## CuMgRbTe₂ (No. 119)
GGA-PBEsol results
remark: without LO-TO splitting
maximum zone-center phonon frequency (no LO-TO splitting): 290 cm⁻¹

## Ti2PdAuGa4 (Amm2)
MACE-MPA-0 (machine-learned potential) results
remark: doubtful: it relaxed to a cell whose proportions differ from the given one's by over 8%; without LO-TO splitting
maximum zone-center phonon frequency (no LO-TO splitting): 213 cm⁻¹

## ordered In₀.₂₅Ga₀.₁₂₅Al₀.₆₂₅N (No. 8)
GGA-PBEsol results
remark: without LO-TO splitting
maximum zone-center phonon frequency (no LO-TO splitting): 788 cm⁻¹

## La2GaAl2Ge (P-6m2)
PET-MAD-S 1.6 (machine-learned potential) results
remark: without LO-TO splitting
maximum zone-center phonon frequency (no LO-TO splitting): 322 cm⁻¹

## ordered In₀.₅Al₀.₅As (No. 156), -3% equibiaxial strain in (112̄0)
DFT-LDA results
remark: without LO-TO splitting
maximum zone-center phonon frequency (no LO-TO splitting): 369 cm⁻¹

## Sn₂TaPb₃O₉ (No. 164)
MACE-MPA-0 (machine-learned potential) results
remark: without LO-TO splitting
maximum zone-center phonon frequency (no LO-TO splitting): 714 cm⁻¹

## Al₃Fe₂Ru (No. 123)
GGA-PBEsol results
remark: without LO-TO splitting
maximum zone-center phonon frequency (no LO-TO splitting): 349 cm⁻¹

## Sr2N (R-3m)
rVV10 results
remark: without LO-TO splitting
maximum zone-center phonon frequency (no LO-TO splitting): 349 cm⁻¹

## Cu₂PtMn (No. 123)
r²SCAN results
remark: without LO-TO splitting
maximum zone-center phonon frequency (no LO-TO splitting): 242 cm⁻¹

## Au2ZnGeS4 (Pmn21)
PET-OMAD-S (machine-learned potential) results
remark: without LO-TO splitting
maximum zone-center phonon frequency (no LO-TO splitting): 371 cm⁻¹

## RuZr₃Si₃ (No. 12)
PET-OMat-S (machine-learned potential) results
remark: without LO-TO splitting
maximum zone-center phonon frequency (no LO-TO splitting): 434 cm⁻¹

## In₃Hg₂Au₃Se₈ (No. 81)
PET-OMat-S (machine-learned potential) results
remark: without LO-TO splitting
maximum zone-center phonon frequency (no LO-TO splitting): 191 cm⁻¹